{"formula": "clean (0001) facet of Ru", "case": "reaction RuCpEt(CO)2 → C9H9O2Ru* + H* (by C-H scission; RuCpEt(CO)2 = dicarbonyl(cyclopentadienyl)(ethyl)ruthenium) at a full inhibitor layer of acetylacetone (enol) (bound by Hacac → C5H7O2* + ½ H2; 2.5 per nm²), surface cell area 1.57 nm², p = 10 Pa", "xc": "transition-state theory on rev-vdW-DF2//r²SCAN+rVV10", "remark": "not checked against measurements; assumes that the H is carried off; the inhibitors move aside, over an unknown barrier; with estimated vibrations", "log10 of the site-normalized net reaction rate in s⁻¹ at 150 °C, with competing channels neglected": -9.3, "log10 of the site-normalized net reaction rate in s⁻¹ at 250 °C, with competing channels neglected": -8.1, "log10 of the site-normalized net reaction rate in s⁻¹ at 350 °C, with competing channels neglected": -7.2}
{"formula": "manganese at the Σ5 (210)[001] symmetric tilt grain boundary in fcc iridium", "case": "area per solute atom of 0.83 nm²", "xc": "r2SCAN meta-GGA", "remark": "only its sign was checked against measurements; the fracture surfaces are metastable", "free-surface minus interface segregation energy per solute atom (Rice-Wang, negative = embrittling), with the most stable site on either fracture surface [eV]": -0.87, "ΔW_sep (solute at its lowest-energy fracture-surface site) [J/m²]": -0.17}
{"formula": "α-cristobalite SiO2(101) with a surface Si-H density of 4.9 nm⁻²", "case": "reaction Si-H* + BuSH → Si-SBu* + H2 (BuSH = butanethiol), surface cell area 1.63 nm², p = 10 Pa", "xc": "transition-state theory on rev-vdW-DF2//r²SCAN+rVV10", "remark": "this method missed its lab check on sticking probabilities", "Arrhenius activation energy of the reaction from the adsorbed state at 250 °C [eV]": 1.83, "log10 of the rate constant from the adsorbed state in s⁻¹ at 250 °C": -6.0, "log10 kr (reverse reaction, kr in s⁻¹) at 250 °C": -13.6, "log10 of the reactive sticking coefficient at 250 °C": -20.0}
{"formula": "YF3 (010)", "case": "reaction Y(Me2amd)* + 2 F* → Y vacancy + YF2(Me2amd)(g) (Me2amd = N,N'-dimethylacetamidinate) at a top Y atom (originally bonded to 8 F), 1.66 nm² surface cell", "xc": "RPBE//r²SCAN+rVV10", "remark": "not checked against measurements", "energy required for desorption of the etch product [eV]": 2.13}
{"formula": "α-GeTe", "sg": "R3m, no. 160", "case": "substitutional Gd on the Ge site", "xc": "r²SCAN+rVV10 with HSE06 band edges + a hydrogenic model with r²SCAN's band mass", "remark": "spin-orbit coupling matters here, and is left out; this method missed its lab check; 4f levels left out", "ε(+/0) − Ev [eV]": 0.72, "Ec − ε(+/0) [eV]": 0.00}
{"formula": "gas-phase ion-pair formation e⁻ + n-C3F7I → n-C3F7⁺ + I⁻ + e⁻", "case": "parent molecule: heptafluoro-1-iodopropane", "xc": "ωB97M-V//ωB97X-D3(BJ)", "remark": "not checked against measurements", "0 K thermochemical limit for the reaction [eV]": 8.27}
{"formula": "interstitial F in amorphous InGaZnO4 of low density (5.53 g/cm³)", "case": "at a site where it rests at charge -1 as a fluoride ion, with F bonded to Zn at 1.99 Å, In at 2.22 Å, Zn at 2.25 Å, In at 2.52 Å, Fermi level at the conduction band minimum, against ½F2", "xc": "DD-PBE0", "remark": "a learned potential made the glass; not checked against measurements; one site in one model", "E_f (q = -1) [eV]": -3.86}
{"formula": "c-ZrO2 (110) slab in vacuum (Fm-3m, 7 cation layers)", "case": "adsorbate-free, no symmetry breaking allowed", "xc": "r²SCAN+rVV10", "remark": "not checked against measurements; keeps its phase only while its symmetry is held; the k-mesh can miss a band edge", "mean electron affinity χ of the two faces, referenced to the bulk conduction band minimum [eV]": 1.75}
{"formula": "the gas-phase dissociative ionization e⁻ + WCl3Br → WCl3⁺ + Br + 2 e⁻", "xc": "r²SCAN-D4//ωB97X-D3(BJ)", "remark": "not checked against measurements; a ground state's spin is unsure", "0 K thermochemical limit for the reaction [eV]": 11.50}
{"formula": "reaction SiF(NH2)2(NHSiH3) + H2O2 → SiH3(NH2) + SiF(NH2)2(OOH) in aqueous solution", "case": "1 M undissociated species in pure water, implicit solvent only", "xc": "ωB97M-V/C-PCM//B3LYP-D4", "remark": "checked against only a few measurements", "ΔG at 25 °C [kJ mol⁻¹]": -21.9}
{"formula": "surface decomposition of CHNH2* to CHNH* + H* on the Si termination of NbSi2(10-12)", "xc": "optB88-vdW//rev-vdW-DF2", "remark": "not checked against measurements; the surface itself rearranges", "energy of reaction with all species adsorbed separately [eV]": -0.33}
{"formula": "amorphous indium zinc oxide with an atomic In:Zn ratio of 1:2", "case": "In atom (bonded to 6 O; 3.93 Å from the defect) at an O vacancy holding one H (charge -1; as H on metal; the missing O was bonded to 1 In and 3 Zn; nearest metals In at 1.9 Å, Zn at 1.9 Å, Zn at 2.3 Å, Zn at 2.4 Å and Zn at 3.6 Å)", "xc": "HSE06 on r²SCAN geometries", "remark": "such values missed their lab check, which had only other elements; a learned potential made the glass; it may ionize in a larger cell; metals trap two of the electrons, and in HSE06 such forms are almost never as stable as charge +1", "QCC C_Q for In-115 [MHz]": -230}
{"formula": "clean (2×1)-reconstructed Si0.75Ge0.25(001) under −1.0% epitaxial strain, matched to Si", "case": "reaction SiH3CH3(g) → SiH2CH3* + H* (dissociative adsorption; SiH2CH3 goes to the Ge atom and H to the Si atom) at the two atoms of one dimer (bare Si and bare Ge), 2.36 nm² surface cell", "xc": "r²SCAN+rVV10", "remark": "one random arrangement of the alloy", "TS distance between the Si and Ge atoms that become bonded [angstrom]": 2.74, "TS distance between the H and Si atoms that become bonded [angstrom]": 1.56, "TS bond length of the Si–H bond that is cleaved [angstrom]": 1.85, "lower bound on the size of the imaginary frequency along the reaction coordinate at the TS [1/cm]": 203}
{"formula": "BH3* dissociation into BH2* + H* on the Rh(111) surface at an acac coverage of 1.3 nm⁻²", "case": "1.57 nm² cell, acac: acetylacetonate", "xc": "harmonic transition-state theory on RPBE//rev-vdW-DF2", "remark": "a bond is so stretched that an adsorbate may be little more than its pieces", "300 °C reverse rate constant per site at unit coverages, log10(k/s⁻¹)": 10.8}
{"formula": "isolated Fe⁰–Ru⁰ atom pair", "case": "energetically lowest electronic state obtained", "xc": "scalar-relativistic r²SCAN", "ε_HOMO(R = 1.2 Å) [eV]": -3.28, "ε_HOMO(R = 1.3 Å) [eV]": -3.18, "ε_HOMO(R = 1.4 Å) [eV]": -3.16, "ε_HOMO(R = 1.5 Å) [eV]": -3.38, "ε_HOMO(R = 1.6 Å) [eV]": -4.08, "ε_HOMO(R = 1.8 Å) [eV]": -4.54}
{"formula": "graphite(0001) slab", "case": "one impact of a neutral 14 eV Ar atom, θi = 60° from the normal, impact parameters b1 = 1.42 Å and b2 = 1.17 Å (both top-layer C), Ts = 0 K, depth = 0 at the topmost host atom, negative above", "xc": "r²SCAN molecular dynamics", "remark": "one trajectory, not a mean", "ΔPE at 45.6 fs [eV]": 3.01, "ΔPE at 51.2 fs [eV]": 2.78, "ΔPE at 70.3 fs [eV]": 2.86, "ΔPE at 89.4 fs [eV]": 2.25, "ΔPE at 117.9 fs [eV]": 2.25, "ΔPE at 137 fs [eV]": 2.50}
{"formula": "gas-phase dissociative ionization e⁻ + ZrCl2(OiPr) → ZrCl(OiPr)⁺ + Cl + 2 e⁻", "xc": "B2GP-PLYP-D3(BJ)//ωB97X-D3(BJ)", "remark": "not checked against measurements", "0 K thermochemical limit for the reaction [eV]": 11.67}
{"formula": "aqueous cleavage of the Si-H bond of Si(OSiH3)3-H (a cluster model of silicon's native oxide) by HF with HCl", "case": "with 3 extra water molecules treated explicitly, 1 mol L⁻¹ preassembled etchant, via an associative pathway", "xc": "ωB97M-V/SMD//B3LYP-D4", "remark": "this method missed its lab check", "electronic energy of the reactant complex relative to the isolated reactants [kJ mol⁻¹]": -34.6, "TS1 electronic energy relative to infinitely separated reactants (Si-F bond forming, 3 H transfers) [kJ mol⁻¹]": 3.3, "electronic energy of the adduct intermediate relative to the separated reactants [kJ mol⁻¹]": -32.3, "electronic energy at the second saddle point (breaking Si···H bond, transfer of H) with the separated reactants taken as zero [kJ mol⁻¹]": 24.6, "ΔEel(separated reactants → product complex) [kJ mol⁻¹]": -126.6}
{"formula": "NiAl", "sg": "Pm-3m", "case": "Li on Ni's site", "xc": "r2SCAN meta-GGA", "net Bader charge of lithium [e]": 0.81, "Li magnetic moment [Bohr magnetons]": 0.0, "defect relaxation volume [Å^3]": 2.5, "minimum Li-Al distance [angstrom]": 2.52, "minimum Li-Ni distance [angstrom]": 2.86}
{"formula": "Y-substituted polar orthorhombic ZrO2 with Y on 12.5% of cation sites and 3.12% of the O sites vacant to compensate it", "case": "(001) film, +2% biaxial strain, one Zr28Y4O62 SQS", "xc": "r2SCAN meta-GGA", "remark": "not checked against measurements; a more distorted form of the stress-free polar phase is lower", "lattice constant a [angstrom]": 5.404, "cell length b [angstrom]": 5.215, "c lattice parameter [angstrom]": 5.105}
{"formula": "polar orthorhombic (Pca21) HfO2", "case": "(001)-oriented film under -2% epitaxial (biaxial) strain, coherent switching by the shift-across (SA) path through Pbcm", "xc": "r²SCAN+rVV10", "volume per cation at the transition state [Å^3]": 31.79, "calculated energy gap (at the transition state) [eV]": 4.70}
{"formula": "clean silicon (100) surface with p(2×2) dimer buckling", "case": "band of the N-C stretch of CH2 bonded to C and N (mixed with the N-C stretch of CH3 bonded to N; the higher in wavenumber of 2 such; 2 modes per cell) at the reacting site after the step Hf(NEtMe)4 → Hf(NEtMe)3* + NEtMe*, cell area 1.2 nm²", "xc": "rev-vdW-DF2", "remark": "the product may have lower forms", "intensity-weighted band center in the harmonic approximation [1/cm]": 1161}
{"formula": "short-circuited WN/wz-Ga0.67Sc0.33N/WN heterostructure (N-terminated electrodes, all layers (0001)-oriented)", "case": "8 cation planes thick, ordered alloy with zigzag chains of the rarer cation, NiAs-type WN strained to fit the film, abrupt single-domain model, planes counted from the interface that the polarization points away from", "xc": "r²SCAN+rVV10", "remark": "not checked against measurements; an electrode reconstructed", "out-of-plane polar cation–anion displacement δz in cation plane 1 [angstrom]": 0.49, "out-of-plane polar cation–anion displacement δz in cation plane 2 [angstrom]": 0.56, "out-of-plane polar cation–anion displacement δz in cation plane 3 [angstrom]": 0.57, "out-of-plane polar cation–anion displacement δz in cation plane 4 [angstrom]": 0.57, "out-of-plane polar cation–anion displacement δz in cation plane 5 [angstrom]": 0.57, "out-of-plane polar cation–anion displacement δz in cation plane 6 [angstrom]": 0.55}
{"formula": "Ga2O3 bulk", "sg": "C2/m", "case": "etch reaction 1/2 Ga2O3(s) + 3 Htfac(g) → Ga(tfac)3(g) + 1.5 H2O(g) (tfac = trifluoroacetylacetonate)", "xc": "HSE06-D3(BJ)//r²SCAN+rVV10", "remark": "only r2SCAN+rVV10 has a lab check's verdict", "energy of the overall reaction per atom removed [eV]": -0.04}